First-principles data

Calculations on bis(dimethylamino)dimethylsilane adsorbed on pristine W(110) (1.13 nm² surface unit cell) with r²SCAN+rVV10 yield a shortest nitrogen–tungsten distance, from the molecule to the surface of 2.38 Å, a max. Δd/d$_0$ of the molecule's Si-N bonds on adsorption of 5 % and a net QTAIM (Bader) charge of the adsorbed species of -0.11 e. Calculations on an O atom (bonded to 1 In and 2 Ga at 1.83 to 2.17 Å) in low-density a-InGaZnO$_4$ (ρ = 5.24 g/cm³) (non-defective cell, melt-quench realization 7) with HSE06 on r²SCAN geometries (remark: such values missed their lab check; a learned potential made the glass; the sign means little, as η is near 1) yield a nuclear quadrupole coupling constant C_Q of ¹⁷O of 5.13 MHz. With HSE06 ΔSCF on r²SCAN+rVV10 geometries, we obtain for a C atom (in C3H9Si; bonded to 3 H and Si; one of 3 alike) of reacted SiMe3Cl (split into C3H9Si (on O) and Cl (on Hf)) on clean m-HfO$_2$(001) (coverage = 0.95/nm2) (remark: its lab check passed, but had no case like this; the surface is metastable, as it has a lower form; other products may be lower) a C 1s core-level binding energy (CLBE, from the surface's pre-adsorption vacuum level, aligned to one measured peak) of 289.35 eV. With PBEsol ΔSCF on r²SCAN+rVV10 geometries, we obtain for a C atom (in C2H6N; bonded to 3 H and N; one of 2 alike) of the adsorbed product of the step Ta(NMe2)5 → Ta(NMe2)4* + NMe2* on bare Mo(110) surface (coverage = 0.89/nm2) (remark: its lab check passed, but had no case like this; the product may have lower forms) a binding energy of the C 1s photoemission line (zero at the Fermi level, calibrated using one measured line) of 285.55 eV. With LAK + Boltzmann transport with a constant mean free path, we obtain for LiPt2 [Fd-3m] (r2SCAN structure) (remark: the same calculation in r2SCAN missed its lab check) an apparent charge-carrier density from the modulus of the mean Hall constant at 295 K of 3.68 ×10²² cm⁻³ and a ratio of Hall mobility to mean free path (in nm) at 295 K of 1.35 cm²/(V s). With B2GP-PLYP-D3(BJ)//ωB97X-D3(BJ), we obtain for the gas-phase dissociative electron attachment e⁻ + MnOBr2 → MnBr2 + O⁻ (remark: not checked against measurements; spin-contaminated) a thermochemical onset at 0 K of 0.24 eV. With r²SCAN, we obtain for aluminum on the indium site with added hydrogen near the interface of a-Al$_2$O$_3$ on a-In$_3$GaZn$_2$O$_8$ (at a depth of 0.1 Å in amorphous Al$_2$O$_3$ from interface 1) (remark: one site in one model; its depth differs with its charge; not checked against measurements) an E$_b$(H) at constant q = +2 (vs. free H atom, E$_b$ > 0 means bound) of 4.16 eV. With rev-vdW-DF2, we obtain for the reaction Ru(EtCp)2* → Ru(cyclo[C(CHCH3)CHCHCHCH])(EtCp)* + H* on Ru(0001) a stretched C-H bond length in the TS geometry (bond breaking) of 1.45 Å, an abs(ν$_{imag}$) at the TS, rigid slab of 849 cm^-1, a q$_{ads}$(TS), net Bader charge of -0.06 e and a ZPVE correction to the forward barrier height of -0.14 eV. With PBEsol ΔSCF on r²SCAN+rVV10 geometries, we obtain for a surface Si atom (bonded to 3 Co and 3 Si, and to N of the adsorbate; 0.1 Å below the adsorbate-free surface's top heavy atom) beside intact adsorbed NH2 on clean Si-Co-Si trilayer-terminated CoSi$_2$(111) (coverage = 0.91/nm2) (remark: its lab check passed, but had no case like this) a binding energy of the Si 2p3/2 photoemission line (zero at the Fermi level, calibrated using one measured line) of 99.64 eV and a Si 2p3/2 binding energy shift relative to the substrate peak of 0.06 eV. With detailed balance with unit sticking on r²SCAN+rVV10//rev-vdW-DF2, we obtain for Al(C$_2$H$_5$)I$_2$ adsorbed on θ-CuAl$_2$(001) with Al termination (remark: the same calculation in rev-vdW-DF2 missed its lab check on binding energies) a lg(k$_{des}$/s⁻¹) at T = 200 °C of -2.4, a lg(k$_{des}$/s⁻¹) at T = 300 °C of 1.1 and a lg(k$_{des}$/s⁻¹) at T = 400 °C of 3.5. With transition-state theory on r²SCAN+rVV10, we obtain for the reaction O-H* + WF6 → O-WF5* + HF at a full inhibitor layer of (dimethylamino)trimethylsilane (bound by SiMe3(NMe2) + H* → SiC3H9* + C2H7N; 2.8 per nm²), less one molecule per cell, on a-SiO$_2$ with a surface OH coverage of 4.1 per nm² (supercell area 1.45 nm², p$_{gas}$ = 10 Pa) (remark: not checked against measurements; one patch of a glass that a learned potential made; the slab has a lower form; with estimated vibrations) an Arrhenius activation energy at 400 °C, relative to the adsorbed state of 0.87 eV, a log10 of the frequency factor for reaction of the adsorbed molecule in s⁻¹ at 400 °C of 11.5, a decadic logarithm of the rate coefficient in s⁻¹ for reaction out of the adsorbed state at 400 °C of 5.0, a log10(k_−1/s⁻¹) for the reverse step at 400 °C of 9.1 and a log10 γ (γ = reaction probability per collision) at 400 °C of -8.5. With r²SCAN on r²SCAN+rVV10 geometries, we obtain for a C atom (bonded to 3 H and N; the higher in binding energy of 2 such; one of 2 alike) of gaseous bis(1-dimethylamino-2-methyl-2-propoxo)germanium (Ge(dmamp)2) (one molecule in free space) a net Bader charge of the carbon atom in the ground state of 0.28 e and a QTAIM charge of C in the presence of the core hole, including the hole's charge of -0.79 e.